At the r²SCAN+rVV10 level, a gain peak (mostly the O-H stretch of hydrogen-bonded OH bonded to Si; the higher in wavenumber of 2 such) in the infrared difference spectrum (after less before, reacting groups only, field normal to the surface, 20 cm-1 line width) of the step Ge-O-H* + Hf(NMe2)4 → Ge-O-Hf(NMe2)3* + HNMe2 (earlier: GeCl4 binds at O-H and loses Cl as HCl, then H2O replaces the grafted group's Cl with OH, releasing HCl (three times)) on α-cristobalite SiO2(101) with 4.9 single silanols per nm² (1.6 nm² cell) (remark: such values missed their lab check in r2SCAN+rVV10; the product may have lower forms) shows a harm. freq. of 3496 cm^-1.
According to r²SCAN+rVV10, the band of the antisymmetric Hf-O stretch of OH bonded to two Hf (mixed with the bend of OH bonded to two Hf; symmetric Hf-O stretch of OH bonded to two Hf; 2 modes per cell) at the reacting site after the step O-H* + O-HfCl3* → (O)2HfCl2* + HCl (earlier: HfCl4 binds at O-H and loses Cl as HCl) on amorphous HfO2 with 6.7 OH per nm² (1.2 nm² cell) (remark: such values missed their lab check in r2SCAN+rVV10; one small patch, and a learned potential made the glass; the product may have lower forms; less sure, as it couples to atoms that were held) has an intensity-weighted mean harmonic frequency of 517 cm^-1.
According to DFT-PBEsol, the band of the bend of SiH bonded to three Si (the higher in wavenumber of 2 such; one mode per cell) at the reacting site after the step Si2H6(g) → SiH3* + SiH3* (at two bonded surface atoms (bare Si and bare Ge)) on H-terminated Si(110) (apart from the reaction site) (computational cell 1.3 nm² in area) (remark: the product may have lower forms) has a harm. freq. of 608 cm^-1.
According to RPBE at r²SCAN's lattice, Cu on Zn's site next to S on O's site in wurtzite ZnO [P63mc] (charge +2, C1 symmetry, local vibrational mode: the 3rd highest of 3 found about its light atoms, mostly of atoms other than the defect's S, in a phonon gap) (remark: its lab check passed, but had no case like this) has a harm. freq. of 297 cm^-1.
According to rev-vdW-DF2, the band of the Si-H stretch of SiH2 bonded to N and O (the lower in wavenumber of 2 such; one mode per cell) at the reacting site before the step O-SiH2(NEt2)* + H2O → O-SiH2(OH)* + HNEt2 (earlier: SiH2(NEt2)2 binds at O-H and loses NEt2 as HNEt2) on amorphous InGaZnO4 with 6.9 OH per nm² (1.2 nm² cell) (remark: such values missed their lab check in r2SCAN+rVV10; one small patch, and a learned potential made the glass) has a harm. freq. of 2067 cm^-1.
At the DFT-r2SCAN level, the B_Ge-Sb_Ge associate in diamond-cubic germanium (at the measured lattice, charge 0, C3v symmetry, local vibrational mode: the 2nd highest of 2, mainly a stretch of Sb-B) shows a harm. freq. of 497 cm^-1, a harmonic wavenumber for a supercell of 64 lattice sites with single-k-point sampling of 475 cm^-1 and a harmonic wavenumber ν̃ after ¹¹B → ¹⁰B isotope substitution of the defect boron atom of 520 cm^-1.
According to r²SCAN+rVV10, a gain peak (mostly the umbrella of CH3 bonded to three Mo) in the infrared difference spectrum (after less before, reacting groups only, field normal to the surface, 20 cm-1 line width) of the step AlMe2(OiPr) → AlMe(OiPr)* + Me* on bare Mo(110) (1.1 nm² cell) (remark: such values missed their lab check in r2SCAN+rVV10; the product may have lower forms) has a harm. freq. of 1252 cm^-1.
According to DFT-PBEsol, the band of the antisymmetric N-C stretch of CH3 bonded to N (mixed with the rock of CH3 bonded to N; one mode per cell) at the reacting site after the step SiMe3(NMe2) → SiMe3* + NMe2* on bare β-Si3N4(0001) (1.5 nm² cell) (remark: such values missed their lab check in r2SCAN+rVV10; the product may have lower forms) has a harm. freq. of 1184 cm^-1.